{"formula": "Ba2 O5 Rb1 Ta1", "sg": "Immm, No. 71", "case": "(100) slab, 8.1 Å film", "xc": "HSE12", "calculated E_gap [eV]": 3.8}
{"formula": "YZnRhGe2", "sg": "I-4m2", "case": "(100) surface, 8.0 Å film", "xc": "DFT (r2SCAN)", "average nearest-neighbor distance ⟨dNN⟩ [Å]": 2.518, "geometric slab thickness excluding atomic radii [Å]": 6.681, "shortest nearest-neighbor distance [Å]": 2.386}
{"formula": "beta-ZrSi", "sg": "Cmcm", "case": "(100) surface, 7.5 Å film", "xc": "BLYP", "work function Φ [eV]": 3.7}
{"formula": "Ge1 Sb4 Se4", "sg": "P-3m1, No. 164", "xc": "rVV10", "elastic constant C33 [GPa]": 44.99, "elastic constant C44 [GPa]": 27.83, "polycrystalline Poisson's ratio ν (Hill average)": 0.253}
{"formula": "Bi5 In1 La2", "sg": "Cmmm, No. 65", "case": "substitutional germanium impurity at the indium site (GeIn), 1 in 4", "xc": "HISS", "near-Fermi-level density of states (DOS, window half-width ≈ 0.4 eV) [states/eV per atom]": 0.450}
{"formula": "rutile tin(IV) oxide", "case": "substitutional sodium impurity at the tin site (NaSn), 12.5% Na", "xc": "DFT (r2SCAN)", "remark": "doubtful", "net spin magnetic moment per cell [Bohr magnetons]": 3, "largest atomic spin magnetic moment [Bohr magnetons]": 0.514}
{"formula": "Au2 Ge2 Mg1 Sr1", "sg": "P-3m1, No. 164", "case": "(11-20) slab, 4.4 Å film", "xc": "r2SCAN+SOC", "work function Φ [eV]": 4.0}
{"formula": "Bi2 Ca1 Zn2", "sg": "P-3m1, No. 164", "case": "(10-11) slab, 10.4 Å film", "xc": "r2SCAN+SOC", "VBM depth below vacuum [eV]": 3.6}
{"formula": "α-ditantalum carbide", "case": "substitutional chromium impurity at the tantalum site (CrTa), 1 in 18", "xc": "DFT (r2SCAN)", "lattice parameter a [Å]": 3.096, "lattice constant c [Å]": 4.919, "average of the 3 shortest interatomic distances from the doping site [Å]": 2.074, "relative change in mean atomic volume [%]": -1.375}
{"formula": "Ge1 Ru4 Si2 Ti1", "sg": "Pmmm, No. 47", "xc": "DFT-LDA", "atomic volume [Å^3/atom]": 13}
{"formula": "Nb1 S3 Se5 W3", "sg": "Pm, No. 6", "case": "substitutional arsenic impurity at the sulfur site (AsS) (site 2 of 3), 1 in 6", "xc": "r2SCAN+SOC", "remark": "doubtful: it includes the strain energy of another functional's geometry", "ΔE_sub [eV]": 1.9}
{"formula": "VPtGa", "sg": "I4mm", "case": "(110) surface, 3.9 Å film", "xc": "DFT (PBEsol)", "work function Φ [eV]": 4.7}